First-principles data

| compound | symmetry | functional | ΔE_mix vs. Fd-3m Mg2SiO4 and Fd-3m Mg2SnO4 [meV/atom] |
|---|---|---|---|
| Mg4SnSiO8 | F-43m, cubic | PBEsol | 27.45 |